InGa2AlO6 in R3, Cd substituting for In, 1 in 4 by PBE+D3(BJ) -> net spin moment of the cell 1 μB, largest spin moment on one atom 0.133 μB
HfSiC₂ in R3m, neutral Hf vacancy (V_Hf), simulation box of 28 atoms by PBEsol -> net spin moment of the cell 2 μB, largest spin moment on one atom 0.397 μB
Ge₃Si₃N₈ in P-6, neutral N vacancy (V_N) (next to 2 Ge and 1 Si), simulation box of 28 atoms by PBEsol (remark: doubtful) -> net spin moment of the cell 0.333 μB, largest spin moment on one atom 0.031 μB
Mg₃ZnO₄ in Cmmm, neutral Mg vacancy (V_Mg) (site 1 of 2), simulation box of 32 atoms by PBEsol+D3 -> net spin moment of the cell 2 μB, largest spin moment on one atom 0.198 μB
InAl₂GaO₆ in R3, neutral In vacancy (V_In), simulation box of 40 atoms by r2SCAN -> net spin moment of the cell 3 μB, largest spin moment on one atom 0.611 μB
TiSiC₂ in Cm, N replacing C (N_C) (site 3 of 10), 1 out of 20 by r2SCAN+D3(BJ) (remark: doubtful) -> net spin moment of the cell 0.439 μB, largest spin moment on one atom 0.069 μB
Ti2Si3C5 in R3m, P substituting for Si (site 2 of 3), 16.7% P by LDA (remark: doubtful) -> net spin moment of the cell 0.000 μB, largest spin moment on one atom 0.000 μB
C, substitutional B atom (B_C) in a sheet, B doping level: 12.5% by PBE (remark: doubtful) -> net spin moment of the cell 0.114 μB, largest spin moment on one atom 0.012 μB
Hf₃ZrO₈ in P-42m, neutral Hf vacancy (V_Hf) (site 2 of 2), simulation box of 24 atoms by r2SCAN -> net spin moment of the cell 4 μB, largest spin moment on one atom 0.674 μB
Y3Sc4InN8 in Pmmm, neutral Y vacancy (site 2 of 3), 32-atom cell by LDA (remark: doubtful: the moment doesn't fit the electron count, so bands are partly filled on this k-mesh) -> net spin moment of the cell 0.513 μB, largest spin moment on one atom 0.059 μB
Pt in Fm-3m, Ni substituting for Pt, 12.5% Ni by LDA (remark: doubtful) -> net spin moment of the cell 0.000 μB
wurtzite InN in P63mc, C substituting for N, 25% C by r2SCAN (remark: doubtful) -> net spin moment of the cell 0.333 μB, largest spin moment on one atom 0.163 μB
MgSnP₂ in I-42d, neutral Mg vacancy (V_Mg), simulation box of 32 atoms by mBJ -> net spin moment of the cell 2 μB, largest spin moment on one atom 0.235 μB
CdZnSiO₄ in I2₁2₁2₁, neutral Cd on the Si site (Cd_Si), simulation box of 28 atoms by PBEsol -> net spin moment of the cell 1.999 μB, largest spin moment on one atom 0.378 μB
AlB3N4 in Pm, neutral N vacancy (site 3 of 4), 32-atom cell by LDA -> net spin moment of the cell 1 μB, largest spin moment on one atom 0.288 μB
CaCl₂ in R-3m, Se replacing Cl (Se_Cl), 1 out of 32 by r2SCAN+D3(BJ) -> net spin moment of the cell 1 μB, largest spin moment on one atom 0.631 μB
Zn₃SSe₂ in P3m1, P replacing S (P_S), 1 out of 4 by PBEsol (remark: doubtful) -> net spin moment of the cell 0.432 μB, largest spin moment on one atom 0.065 μB
K₄ZnP₂ in R-3m, Ga replacing Zn (Ga_Zn), (0001) biaxial strain ε_∥ = +3% (ordered-cell indexing), 1 of 4 sublattice sites by PBEsol (remark: doubtful) -> net spin moment of the cell 0.253 μB, largest spin moment on one atom 0.009 μB
Cs2PdI6 in Fm-3m, neutral Pd vacancy, 36-atom cell by PBEsol (remark: doubtful) -> net spin moment of the cell 0.179 μB, largest spin moment on one atom 0.009 μB
Na₃Li₃Cl₄I₂ in P2/m, neutral Na vacancy (V_Na) (next to 3 Cl and 3 I), simulation box of 24 atoms by PBE (remark: doubtful: the moment doesn't fit the electron count, so bands are partly filled on this k-mesh) -> net spin moment of the cell 0.556 μB, largest spin moment on one atom 0.180 μB
In₃SbS₂Se₄ in Cm, As replacing Se (As_Se) (site 4 of 4), As doping level: 25% by LDA (remark: doubtful) -> net spin moment of the cell 0.000 μB, largest spin moment on one atom 0.000 μB
Hf2ZrSe6 in C2/m, neutral Se vacancy (next to 1 Hf and 2 Zr), 27-atom cell by r2SCAN+D3(BJ) (remark: doubtful: the moment doesn't fit the electron count, so bands are partly filled on this k-mesh) -> net spin moment of the cell 1.12 μB, largest spin moment on one atom 0.274 μB
Ba₂ScTaO₆ in P4/mmm, Cl replacing O (Cl_O) (next to 1 Ta), 1 out of 24 by PBE (remark: doubtful) -> net spin moment of the cell 0.111 μB, largest spin moment on one atom 0.011 μB
In₃As₂Sb in P3m1, Sn replacing Sb (Sn_Sb), 1 out of 4 by PBE (remark: doubtful: the moment doesn't fit the electron count, so bands are partly filled on this k-mesh) -> net spin moment of the cell 0.656 μB, largest spin moment on one atom 0.234 μB
In₃GaTeSe₃ in P3m1, Hg replacing In (Hg_In) (next to 1 In and 3 Te), 1 out of 12 by BLYP+D3(BJ) (remark: doubtful) -> net spin moment of the cell 0.000 μB, largest spin moment on one atom 0.000 μB
HfZrO₄ in P-4m2, N replacing O (N_O) (next to 2 Hf), doped with 12.5% nitrogen and biaxially strained by -1% in the (001) plane by PBEsol -> net spin moment of the cell 1 μB, largest spin moment on one atom 0.524 μB
Zn₃S₂Se in P3m1, In replacing Zn (In_Zn) (site 6 of 6), 1 out of 18 by PBEsol (remark: doubtful: the cell isn't fully relaxed) -> net spin moment of the cell 0.875 μB, largest spin moment on one atom 0.143 μB
FeSbO4 in F222, neutral O vacancy (next to 2 Fe and 1 Sb), 36-atom cell by r2SCAN -> net spin moment of the cell 0.000 μB, largest spin moment on one atom 3.827 μB
β-SiC, As replacing C (As_C), 1 out of 27 by PBE+D3(BJ) (remark: doubtful) -> net spin moment of the cell 0.333 μB, largest spin moment on one atom 0.002 μB
LaAlO₃ in Imma, Ce replacing La (Ce_La), Ce doping level: 25% by PBEsol -> net spin moment of the cell 1 μB, largest spin moment on one atom 0.976 μB
MgTi₂P₂O₁₀ in P2₁/c, neutral P vacancy (V_P), simulation box of 30 atoms by PBE+U -> net spin moment of the cell 1 μB, largest spin moment on one atom 0.453 μB
Ge₂N₂O in Cm, P replacing O (P_O), 1 out of 6 by PBEsol -> net spin moment of the cell 1 μB, largest spin moment on one atom 0.296 μB